Computed values

Calculations on lead lanthanum iodide (PbLa2I8) in C2/m, #12 with r²SCAN+rVV10 yield a theoretical SOC-corrected minimum direct gap of 2.13 eV.